DFT results

Calculations on ordered In0.6Ga0.4As0.4P0.2Sb0.4 (C2, No. 5) with PBEsol (remark: doubtful: it relaxed to a cell whose proportions differ from the given one's by over 8%) yield an energy of mixing from In3Ga2As3Sb2 and In3Ga2P3Sb2 in the I-4m2 structure of 1.114 meV/atom.